{"formula": "trigonal PuAcLiO6", "sg": "P312", "xc": "r2SCAN shifted to the HSE06 gap + spin-orbit coupling", "refractive index at 589 nm (across c)": 2.70, "refractive index at 589 nm (along c)": 2.19}
{"formula": "Ba2Au6SiBi", "sg": "R-3m", "xc": "r2SCAN", "interband ε2 (3 eV)": 10, "interband ε2 (5 eV)": 5.1}
{"formula": "Cs3Ac2ScS6", "sg": "C2/m", "xc": "r2SCAN+rVV10", "mean Bader charge (Cs) [e]": 0.78, "mean Bader charge (Sc) [e]": 1.91, "mean Bader charge (Ac) [e]": 2.06, "mean Bader charge (S) [e]": -1.40}
{"formula": "cubic AgFe4Nb", "sg": "F-43m", "xc": "r2SCAN", "interband ε2 (0.5 eV)": 49, "interband ε2 (0.75 eV)": 68, "interband ε2 (1 eV)": 61, "interband ε2 (1.25 eV)": 40, "interband ε2 (1.5 eV)": 31, "interband ε2 (2 eV)": 26}
{"formula": "orthorhombic strontium hafnate", "sg": "Pnma", "xc": "r2SCAN", "electron mass (along b) [m_e]": 0.52, "electron mass (along a) [m_e]": 0.88, "electron mass (along c) [m_e]": 0.93}
{"formula": "orthorhombic RhPdO3", "sg": "Cmmm", "xc": "r2SCAN", "absorption of a small sphere in water (400 to 700 nm) [μm²/μm³]": 12, "absorption of a small sphere in water (700 to 1350 nm) [μm²/μm³]": 6.3}
{"formula": "Sc5In2Si", "sg": "I4/mcm", "xc": "r2SCAN", "states at the Fermi level [per eV per atom]": 0.86}
{"formula": "monoclinic InTlNa2S4", "sg": "P2/m", "xc": "r2SCAN", "nearest neighbours (In–S) [Å]": 2.65, "nearest neighbours (Tl–S) [Å]": 2.71, "nearest neighbours (Na–S) [Å]": 2.86}